First-principles data

HSE06 ΔSCF on r2SCAN+rVV10 geometries run on hydroxylated monoclinic ZrO2(-111), with 4.5 bridging OH per nm², surface Zr atom (bonded to 6 O, and to N of the adsorbate; 1.2 Å below the adsorbate-free surface's top heavy atom) beside the adsorbed product of the step O-Zr(C5H5)(NMe2)2* + O3 → O-Zr(C5H5)(NMe2)(NMeCH2-OOOH)* (earlier: ZrCp(NMe2)3 binds at O-H and loses NMe2 as HNMe2), coverage 0.75 per nm² (remark: its lab check passed, but had no case like this; the product may have lower forms; less sure for a transition metal in a compound) finished: core-level Zr 3d5/2 binding-energy shift (relative to the substrate's own line) = 0.21 eV